{"compound": "Sr2LuAgF8", "space_group": "I4/mmm", "method": "DFT (r2SCAN)", "remark": "without LO-TO splitting", "top optical phonon [cm⁻¹]": 429}
{"compound": "ZrTi2Se6", "space_group": "P-3m1", "system": "-2.4% uniaxial strain along [1-100]", "method": "r²SCAN+D3(BJ)", "remark": "without LO-TO splitting", "top optical phonon [cm⁻¹]": 307}
{"compound": "Co2Cd2Ge", "space_group": "P-3m1", "method": "SevenNet-0 (machine-learned potential)", "remark": "without LO-TO splitting", "top optical phonon [cm⁻¹]": 201}
{"compound": "Rb3WO3F3", "space_group": "R3", "method": "DFT (PBEsol)", "remark": "without LO-TO splitting", "top optical phonon [cm⁻¹]": 899}